{"compound": "MoBr₄ adsorbed on Mo(110) already carrying 5.3 I adatoms per square nanometre", "system": "periodic surface cell of 1.12 square nanometres", "method": "rev-vdW-DF2", "remark": "this method missed its lab check on clean surfaces; the layer rearranges into a higher form than its reference, and a lower one may exist; an adsorbed state may be short-lived; it may split as it lands", "change in adsorption energy from the clean surface (positive if weaker) [eV]": 3.18}
{"compound": "transition state for gas-phase oxidative addition of H₂O to Co(CH₂CHCH₂)(CO)₂ to give CoH(CH₂CHCH₂)(OH)(CO)₂", "system": "on the singlet potential energy surface", "method": "ωB97X-D3(BJ)", "magnitude of the imaginary frequency [cm-1]": 1005, "total Hirshfeld charge on the first reactant's atoms [e]": 0.17}
{"compound": "Ge(OMe)4 adsorbed on hydroxylated α-Al2O3(0001), with 15.3 bridging OH per nm²", "system": "molecularly adsorbed at 0.73 per nm²", "method": "HSE06-D3//r2SCAN+rVV10", "remark": "not checked against measurements", "adsorption energy (negative if bound) [eV]": -1.03}
{"compound": "the gas-phase reaction Rh(allyl)(CO)2 → Rh(allyl)(CO) + CO", "method": "a collision-limit estimate on CCSD(T)//PBE0-D3(BJ)", "remark": "not checked against measurements", "log10 of an upper bound on the high-pressure rate constant in s⁻¹ (200 °C)": -2.2, "log10 of an upper bound on the high-pressure rate constant in s⁻¹ (300 °C)": 1.3, "log10 of an upper bound on the high-pressure rate constant in s⁻¹ (400 °C)": 3.8}
{"compound": "zinc-blende Ge₀.₅Si₀.₅", "space_group": "#216", "system": "Ta incorporated on the Ge sublattice, ordered cell, 1 × 10²⁰ defects per cm³, each with charge -1 and 2 unpaired electrons, no phonon scattering by free carriers", "method": "HSE06 (partly with r2SCAN force constants) + T-matrix and Boltzmann transport", "remark": "the same calculation in r2SCAN missed its lab check on dopants that give free carriers; leaves out scattering by the defect's spin or reorientation; from a small supercell, whose images affect the defect strongly; the real, disordered material conducts heat much less well", "mean phonon-defect scattering rate (0.5 THz) [ns⁻¹]": 0.056, "mean phonon-defect scattering rate (1 THz) [ns⁻¹]": 1.1, "mean phonon-defect scattering rate (1.5 THz) [ns⁻¹]": 10, "mean phonon-defect scattering rate (2 THz) [ns⁻¹]": 210, "mean phonon-defect scattering rate (3 THz) [ns⁻¹]": 140, "mean phonon-defect scattering rate (4 THz) [ns⁻¹]": 81}
{"compound": "amorphous SiO2 with 4.1 OH per nm²", "system": "intact adsorbed aniline, coverage 0.69 per nm²", "method": "r2SCAN on r2SCAN+rVV10 geometries", "remark": "one small patch, and a learned potential made the glass; the surface is metastable, as it has a lower form", "shift of the vacuum level by the adsorbate (relative to the adsorbate-free surface) [eV]": 0.00}
{"compound": "wurtzite AlN with Mg on 4.17% of the cation sites and Si on 4.17% of the cation sites", "system": "stress-free, one quasi-random Al44Mg2Si2N48 cell, lowest unconstrained path found for polarization reversal in 48 formula units", "method": "DFT (LDA)", "remark": "not checked against measurements", "switching barrier [meV per formula unit]": 92.1}
{"compound": "reaction in water of the HF₂⁻ anion with the silicon nitride model compound Si(NH₂)₂F-NHSiH₃ to break the Si–N bond", "system": "plus 6 explicit H2O, etchant conc. 1 M, proceeding associatively", "method": "LC-ωPBE-D3(BJ)/SMD//B3LYP-D4", "remark": "this method missed its lab check", "Gibbs energy of the reactant complex relative to the separated reactants (25 °C) [kJ/mol]": 23.4, "Gibbs energy of the first transition state relative to the separated reactants (Si-F forms, 25 °C) [kJ/mol]": 35.9, "Gibbs energy of the first intermediate relative to the separated reactants (adduct, 25 °C) [kJ/mol]": -28.4, "Gibbs energy of the second intermediate relative to the separated reactants (adduct, 25 °C) [kJ/mol]": 15.3, "Gibbs energy of the third transition state relative to the separated reactants (H transfer, 25 °C) [kJ/mol]": 21.5, "Gibbs energy of the third intermediate relative to the separated reactants (adduct, 25 °C) [kJ/mol]": -0.5}
{"compound": "aqueous cleavage of the Si-O bond of Si(OPO(OH)2)(OSiH3)2-OSiH3 (a cluster model of SiO2) by HF2⁻", "system": "plus 3 explicit H2O, etchant conc. 1 M, proceeding associatively", "method": "PBE0-D3(BJ)/SMD//B3LYP-D4", "remark": "this method missed its lab check", "Gibbs energy of the product complex relative to the separated reactants (25 °C) [kJ/mol]": -15.6}
{"compound": "O(2×2)/Ru(0001) surface with hcp-site O at 1/4 ML coverage", "system": "C atom (bonded to 3 H and C; C-C 1.52 Å) of intact adsorbed SiMe3(NEt2), coverage = 0.99/nm2", "method": "r2SCAN on r2SCAN+rVV10 geometries", "remark": "the hole is probably overscreened in this small cell", "Bader charge of C (with the core hole, counting its charge) [e]": -1.10, "adsorbate's gain of Bader electrons with the core hole (which overstates the charge transfer)": 0.32}
{"compound": "free-standing β-Ga₂O₃ (2̄01) slab (C2/m phase) with 4 cation layers", "system": "indexing cell: 12.2 × 3.0 × 5.8 Å, adsorbates: none", "method": "HSE06 on r2SCAN+rVV10 geometries", "remark": "not checked against measurements; the film left that phase as it relaxed, and what it became depends on the search", "excess energy per surface area (mean of both faces, relative to the crystal) [J/m²]": 0.957, "energy relative to the bulk β (C2/m) phase [meV per cation]": 334.9, "magnitude of the difference between its faces' vacuum levels [eV]": 0.00}
{"compound": "amorphous indium gallium zinc oxide with an atomic ratio of In:Ga:Zn = 4:1:1", "system": "O atom (bonded to 3 In and 1 Ga; 3.22 Å from the defect) at interstitial H (charge -1; as a hydroxyl; nearest metals In at 2.3 Å, Zn at 2.4 Å, In at 2.6 Å, In at 2.7 Å and In at 3.4 Å)", "method": "LAK on r2SCAN geometries", "remark": "such values missed their lab check; a learned potential made the glass; it may ionize in a larger cell; metals trap two of the electrons, and in HSE06 such forms are almost never as stable as charge +1; includes a lasting rearrangement of the glass", "quadrupole coupling C_Q of ¹⁷O [MHz]": 3.31}
{"compound": "gamma-MoC", "space_group": "#187", "method": "RPBE", "lattice constant a [Å]": 2.928, "lattice constant c [Å]": 2.834, "experiment": "a = 2.904, c = 2.815 Å (simple hexagonal)"}
{"compound": "beta-SiC", "system": "vacancy–H defect pair (V_C–Hᵢ), 3C polytype, charge 0, spin 1/2, about C2v symmetry, nucleus: H with 2 Si at 1.63 to 1.66 Å, part of the defect, 1.63 Å from the atom with the most spin", "method": "DFT-HSE06", "isotropic ¹H hyperfine coupling a [MHz]": -72.0, "axial ¹H hyperfine coupling b (A∥ = a + 2b) [MHz]": 23.3, "net spin on the atom (in its Voronoi cell) [electrons]": 0.159, "net s spin on the atom (in its PAW sphere) [electrons]": -0.017, "net p spin on the atom (in its PAW sphere) [electrons]": 0.012}
{"compound": "the reaction Br2* → 2 Br* on Mo/Si-terminated tetragonal MoSi2(110)", "method": "rev-vdW-DF2", "remark": "this method missed its lab check; no saddle, as the path falls straight to the products; a reactant or product has no intact minimum", "energy of the proposed path's top relative to the gas-phase reactant [eV]": -3.45}
{"compound": "polar orthorhombic Hf₀.₅Zr₀.₅O₂ with Si substituting for 6.25% of the cations", "system": "epitaxially strained to the (001) plane of the polar phase at +1% biaxial strain, in its own lowest-energy orientation, single Hf₁₅Zr₁₅Si₂O₆₄ SQS", "method": "DFT-PBEsol", "remark": "not checked against measurements", "shortest edge of the pseudocubic cell [Å]": 4.993, "middle edge of the pseudocubic cell [Å]": 5.068, "longest edge of the pseudocubic cell [Å]": 5.336}
{"compound": "ZnGaInO₄", "space_group": "#10", "system": "W–F defect pair (W_In–Fᵢ), ordered cation arrangement, most stable geometry at each charge q", "method": "DFT-r2SCAN", "remark": "not checked against measurements", "relaxation volume (charge +1, Fermi level at the valence band top) [Å³]": 7.6, "relaxation volume (charge +1, Fermi level at the conduction band bottom) [Å³]": 10.7}
{"compound": "Al", "space_group": "#225", "system": "free-standing [111] nanowire (d = 1.27 nm), periodic cell containing 55 atoms", "method": "DFT-r2SCAN", "share of the bulk's bonds lost in the ideal cut (bonds of up to 3.38 Å) [%]": 22, "share of undercoordinated atoms in the ideal cut [%]": 65}
{"compound": "clean TiN(100) surface", "system": "reaction PhNMe2 → C8H10N* + H* (by C-H scission, on the surface's metal atoms; PhNMe2 = N,N-dimethylaniline), 1.16 nm² periodic slab model", "method": "r2SCAN+rVV10", "remark": "this method missed its lab check on barriers", "activation barrier (from the adsorbed state) [eV]": 1.63, "transition-state energy (relative to the separated reactants) [eV]": 0.19}
{"compound": "gas-phase reaction Zr(NMe2)3(OiPr) → Zr(NMe2)2(OiPr) + NMe2", "method": "a collision-limit estimate on CCSD(T)//PBE0-D3(BJ)", "remark": "not checked against measurements", "log10 of an upper bound on the high-pressure rate constant in s⁻¹ (200 °C)": -20.9, "log10 of an upper bound on the high-pressure rate constant in s⁻¹ (300 °C)": -13.8, "log10 of an upper bound on the high-pressure rate constant in s⁻¹ (400 °C)": -8.8}
{"compound": "the aqueous cleavage of the Ti-O bond of Ti(OH)3-OTi(OH)3 (a cluster model of TiO2) by HF with H3O⁺", "system": "3 further explicit waters, etchant at 1 mol/L, its parts already together, a path on which the metal first binds the new group", "method": "ωB97M-V/SMD//B3LYP-D4", "remark": "this method missed its lab check; includes the metal's uptake of water; the metal may hold too few waters; forms with a further bridge, which can be much lower, were left out", "electronic energy of the product complex relative to the separated reactants [kJ/mol]": -129.7}
{"compound": "otherwise H-terminated Si(110)", "system": "band of the bend of SiH bonded to three Si (4 modes per cell) at the reacting site before the step SiH2Cl2(g) → SiH2Cl* + Cl* (at two bonded surface atoms (bare Si and bare Si)), slab model with a cell area of 1.3 nm²", "method": "r2SCAN+rVV10", "remark": "not checked against measurements; this method's intensities are noisy on Si and Ge, and weak ones by twofold or more", "infrared intensity (per cell, field normal to the surface) [km/mol]": 1.6}
{"compound": "beta-Si₃N₄", "system": "vacancy on the Si sublattice, q = -4, defect density 1×10²⁰ cm⁻³, without phonon-carrier scattering, orientational average", "method": "HSE06 (partly with r2SCAN force constants) + T-matrix and Boltzmann transport", "remark": "the same calculation in r2SCAN missed its lab check on dopants that give free carriers; the defect's scattering is probably a little low; this method makes the pure crystal's conductivity far too high; a lower structure may have been missed; this charge state may not be the stable one", "added thermal resistivity at 300 K [m K/kW]": 7.3}
{"compound": "Σ59 (7-13)[11-2] symmetric tilt grain boundary in rock-salt HfN", "method": "DFT-PBEsol", "remark": "not checked against measurements", "work of separation [J/m²]": 2.56}
{"compound": "AlSc", "space_group": "#221", "system": "stoichiometric composition", "method": "PBEsol + transition-state theory with r2SCAN vibrations", "remark": "the same calculation in r2SCAN missed its lab check on diffusion in compounds; a lower path may exist", "Arrhenius activation energy at 300 °C of the net-transport (not tracer) diffusivity of Al [eV]": 3.08, "log10 of the net-transport (not tracer) diffusivity of Al in cm²/s at 100 °C": -40.7, "log10 of the net-transport (not tracer) diffusivity of Al in cm²/s at 300 °C": -26.2, "log10 of the net-transport (not tracer) diffusivity of Al in cm²/s at 400 °C": -22.2}
{"compound": "monoclinic HfO2", "space_group": "P21/c", "system": "interstitial N next to interstitial N, in its lowest form at each charge", "method": "DD-r2SCAN", "remark": "not checked against measurements", "relaxation volume (charge +4, Fermi level at the valence band top) [Å³]": 10.5, "relaxation volume (charge +4, Fermi level at the conduction band bottom) [Å³]": 15.5, "slope of the formation energy with tensile biaxial strain in the (001) plane (charge +4, Fermi level at the valence band top) [meV/%]": -259, "slope of the formation energy with tensile strain under uniaxial stress along [100] (charge +4, Fermi level at the valence band top) [meV/%]": -42}
{"compound": "gas-phase reaction MoOCl4 + B(OH)(OSiH3)2 → Mo(OB(OSiH3)2)(OH)Cl4", "system": "second reactant: a molecular model of boron's hydroxyl; surface modeled: silica", "method": "transition-state theory with Eckart tunneling on r2SCAN-D4//ωB97X-D3(BJ) (ωB97X-V for some structures)", "remark": "not checked against measurements", "log10 of the rate constant in cm³ molecule⁻¹ s⁻¹ (100 °C, high-pressure limit)": -28.5, "log10 of the rate constant in cm³ molecule⁻¹ s⁻¹ (200 °C, high-pressure limit)": -26.0, "log10 of the rate constant in cm³ molecule⁻¹ s⁻¹ (300 °C, high-pressure limit)": -24.2, "log10 of the rate constant in cm³ molecule⁻¹ s⁻¹ (400 °C, high-pressure limit)": -23.0}
{"compound": "reaction P(SH)₂(g) → P(SH)(g) + SH(g)", "method": "ωB97M-V//ωB97X-D3(BJ)", "remark": "not checked against measurements; a ground state's spin is unsure", "bond dissociation energy at 0 K [eV]": 2.80}
{"compound": "substitutional defect As_S in an unsupported 1T-HfS₂ sheet one monolayer thick", "method": "r2SCAN+rVV10", "remark": "a further charge may be stable", "most stable charge with Fermi level in mid gap [e]": -1}
{"compound": "Al₃Ti", "space_group": "#139", "system": "Clᵢ migration", "method": "r2SCAN+rVV10 on rescaled r2SCAN geometries", "remark": "not checked against measurements", "migration barrier for diffusion in three dimensions (without zero-point energy) [eV]": 0.56, "migration barrier for diffusion in three dimensions (with zero-point energy from r2SCAN) [eV]": 0.54}
{"compound": "complexation of aqueous Sn(OH)₄(H₂O)₂ by C₅H₈O₂ to form Sn(C₅H₇O₂)(OH)₃(H₂O) plus 2 H₂O", "system": "ligand, in any protonation state: acetylacetonate", "method": "PBE0-D3(BJ)/SMD//B3LYP-D4 with 12 explicit outer waters", "remark": "not checked against measurements, and ωB97M-V/SMD's mean absolute error on binding constants is 1.8 log units", "log10 of the equilibrium constant at 25 °C": 6.0}
{"compound": "amorphous indium gallium zinc oxide with an atomic ratio of In:Ga:Zn = 5:1:3", "system": "Zn atom (bonded to 4 O at 1.89 to 2.00 Å), melt-quench model no. 2, without defects", "method": "r2SCAN with semicore states", "remark": "such values missed their lab check; a learned potential made the glass", "quadrupole coupling C_Q of ⁶⁷Zn [MHz]": 21.4}